Calculated properties

hydroxylated ZrO₂(1̄11) in the monoclinic phase, with 4.5 bridging OH/nm², reaction O-H* + Ru(EtCp)2 → O-Ru(EtCp)* + EtCpH (Ru(EtCp)2 = bis(ethylcyclopentadienyl)ruthenium) at a full inhibitor layer of aniline (bound by aniline + OH* → C6H6N* + H2O; 2.3 per nm²), 1.33 nm² cell; HSE06-D3(BJ)//r²SCAN+rVV10 (remark: not checked against measurements; from a constrained structure, not a true saddle); ΔE‡ relative to the separated reactants 1.07 eV; energy barrier with respect to the adsorbed state 2.18 eV; ΔE‡ shift of the TS level by the inhibitor (inhibited − uninhibited, best site on each) 0.28 eV